Simulation summary

With r2SCAN with semicore states, we obtain for an O atom (bonded to 1 In and 3 Zn at 1.99 to 2.15 Å) in low-density amorphous structure of InGaZnO₄ at 5.53 grams per cubic centimetre (pristine, quenched model 5) (remark: such values missed their lab check; a learned potential made the glass) a ¹⁷O quadrupole coupling constant (C_Q) of -2.48 MHz.